Boltzmann equation in PET-OMat, on a structure that the potential relaxed and DFT didn't predicts that double perovskite Ca2CoTeO6 (temperature: 300) has a phonon ⟨Γ/ω⟩ at room temperature (MLIP, BTE) of 2.59 %, an off-diagonal fraction κOD/κL at room temperature (phonon Boltzmann transport, MLFF) of 13.21 %, a four-phonon scattering rate normalized to the total rate for heat-carrying phonons at room temperature (BTE with MLP force constants) of 8.2 % and a Λ at κ_cum/κL = 0.5 (MLP-based phonon BTE, 300 K) of 14.5 nm.
Boltzmann equation in PET-MAD, on a structure that the potential relaxed and DFT didn't predicts that Sc2GeSe (space group I41/amd, tetragonal) (temperature: 300) has a phonon ⟨Γ/ω⟩ at room temperature (MLIP, BTE) of 0.80 %, an off-diagonal fraction κOD/κL at room temperature (phonon Boltzmann transport, MLFF) of 4.00 %, a four-phonon scattering rate normalized to the total rate for heat-carrying phonons at room temperature (BTE with MLP force constants) of 13.0 % and a Λ at κ_cum/κL = 0.5 (MLP-based phonon BTE, 300 K) of 22.2 nm.
Boltzmann equation in PET-MAD, on a structure that the potential relaxed and DFT didn't gives lutetium hafnate (space group Fd-3m, cubic) (temperature: 300) a phonon ⟨Γ/ω⟩ at room temperature (MLIP, BTE) of 18.65 %.
Boltzmann equation in PET-MAD, on a structure that the potential relaxed and DFT didn't predicts that Ba3Ta2O7 (space group I4/mmm, tetragonal) (temperature: 300) has a phonon ⟨Γ/ω⟩ at room temperature (MLIP, BTE) of 1.37 %, an off-diagonal fraction κOD/κL at room temperature (phonon Boltzmann transport, MLFF) of 2.76 %, a four-phonon scattering rate normalized to the total rate for heat-carrying phonons at room temperature (BTE with MLP force constants) of 5.3 % and a Λ at κ_cum/κL = 0.5 (MLP-based phonon BTE, 300 K) of 25.2 nm.
Boltzmann equation in PET-OMat, on a structure that the potential relaxed and DFT didn't predicts that CuMn2(PO4)2 (space group P-1, triclinic) (temperature: 300) has a phonon ⟨Γ/ω⟩ at room temperature (MLIP, BTE) of 2.04 %, an off-diagonal fraction κOD/κL at room temperature (phonon Boltzmann transport, MLFF) of 4.17 %, a four-phonon scattering rate normalized to the total rate for heat-carrying phonons at room temperature (BTE with MLP force constants) of 7.4 % and a Λ at κ_cum/κL = 0.5 (MLP-based phonon BTE, 300 K) of 31.9 nm.
Boltzmann equation in PET-OMat, on a structure that the potential relaxed and DFT didn't predicts that calcite-type vanadium(III) borate (temperature: 300, grain: 50) has a phonon ⟨Γ/ω⟩ at room temperature (MLIP, BTE) of 0.64 %, an off-diagonal fraction κOD/κL at room temperature (phonon Boltzmann transport, MLFF) of 1.63 %, a four-phonon scattering rate normalized to the total rate for heat-carrying phonons at room temperature (BTE with MLP force constants) of 4.3 % and a Λ at κ_cum/κL = 0.5 (MLP-based phonon BTE, 300 K) of 39.6 nm.
Boltzmann equation in PET-OMat, on a structure that the potential relaxed and DFT didn't predicts that SrNi4O8 (space group R-3m, rhombohedral) (temperature: 300) has a phonon ⟨Γ/ω⟩ at room temperature (MLIP, BTE) of 1.74 %, an off-diagonal fraction κOD/κL at room temperature (phonon Boltzmann transport, MLFF) of 7.86 %, a four-phonon scattering rate normalized to the total rate for heat-carrying phonons at room temperature (BTE with MLP force constants) of 1.8 % and a Λ at κ_cum/κL = 0.5 (MLP-based phonon BTE, 300 K) of 12.1 nm.
Boltzmann equation in PET-OMat, on a structure that the potential relaxed and DFT didn't predicts that BaMnTeO6 (space group P312, trigonal) (temperature: 300) has a phonon ⟨Γ/ω⟩ at room temperature (MLIP, BTE) of 1.10 %, an off-diagonal fraction κOD/κL at room temperature (phonon Boltzmann transport, MLFF) of 3.00 %, a four-phonon scattering rate normalized to the total rate for heat-carrying phonons at room temperature (BTE with MLP force constants) of 6.2 % and a Λ at κ_cum/κL = 0.5 (MLP-based phonon BTE, 300 K) of 18.4 nm.